Crystal	Case	Theory	Remark	Energy relative to the mean of the two neighbouring charge states (positive if this form is never stable) [eV]
amorphous InGaZnO4 of low density (5.24 g/cm³)	O vacancy holding one H (charge 0; as H on metal; the missing O was bonded to 1 In and 2 Zn; nearest metals Zn at 1.6 Å, Zn at 2.0 Å, In at 2.1 Å, Zn at 3.8 Å and In at 4.0 Å)	HSE06 hybrid DFT	not checked against measurements; a learned potential made the glass; it may ionize in a larger cell	0.24